low-density amorphous InGaZnO4 (5.53 g/cm³), O atom (neighbours Zn at 1.98 Å (which has 3 O), Zn at 2.04 Å (4 O), In at 2.13 Å (6 O), In at 2.14 Å (5 O); 2.67 Å from the defect) at an O vacancy holding one H (charge +1; as H on metal; the missing O was bonded to 2 In, 1 Ga and 1 Zn; nearest metals Ga at 1.7 Å, Zn at 2.0 Å, In at 2.6 Å, In at 2.9 Å and Ga at 3.2 Å) by LAK on r2SCAN geometries (remark: such values missed their lab check; a learned potential made the glass) -> ¹⁷O quadrupolar coupling constant C_Q -1.78 MHz, quadrupolar asymmetry parameter ηQ 0.43